First-principles data

crystal  system  theory  remark  energy of molecular adsorption, with negative values meaning bound [eV]
amorphous SiO2 with 4.1 OH per nm²  H2 adsorbed on a full inhibitor layer of 2,2,6,6-tetramethyl-3,5-heptanedione (enol) (bound by Hthd + OH* → C11H19O2* + H2O; 1.4 per nm²), 1.45 nm² cell  HSE06-D3(BJ)//r2SCAN+rVV10  r2SCAN+rVV10 missed its lab check on layers' densities and losses; one patch of a glass that a learned potential made; the reference surface relaxed to a lower form; the slab has a lower form  -0.06